According to DFT-PBEsol, the (010) surface plane of CrPt₅ (#65) (11.7 Å thick) has a computed band gap of 0.00 eV.